First-principles data

Electrons in CaScAlSiO6 in C2 was studied in r²SCAN with spin–orbit coupling, where its Seebeck coefficient at 900 K (doping 1e+18 per cm³) equals -810 μV/K, its Seebeck coefficient at 900 K (doping 1e+19 per cm³) equals -611 μV/K, its Seebeck coefficient at 900 K (doping 1e+20 per cm³) equals -413 μV/K and its Seebeck coefficient at 900 K (doping 1e+21 per cm³) equals -213 μV/K. Valence-band holes in SnZrMg2O6 in #146 was studied in r²SCAN with spin–orbit coupling (remark: The holes are so heavy that they may hop rather than move in bands, which the calculation assumes), where its Seebeck coefficient at 900 K (doping 1e+18 per cm³) equals 919 μV/K, its Seebeck coefficient at 900 K (doping 1e+19 per cm³) equals 721 μV/K, its Seebeck coefficient at 900 K (doping 1e+20 per cm³) equals 523 μV/K and its Seebeck coefficient at 900 K (doping 1e+21 per cm³) equals 324 μV/K.